(CH₃)₃CN_ads → CH₃C(CH₂)(CH₃)N_ads + H_ads on silicon-terminated Mo₅Si₃(110) by rev-vdW-DF2 (remark: not checked against measurements) => energy change of the surface reaction, each species adsorbed on its own 0.05 eV
wurtzite Al0.75Sc0.25N with Zn on 18.8% of the cation sites and compensating vacancies on 6.25% of the N sites, stress-free, one quasi-random Al27Sc12Zn9N45 cell by HSE06 on r2SCAN+rVV10 geometries (remark: this method missed its lab check) => theoretical bandgap energy (counting any defect levels) 2.22 eV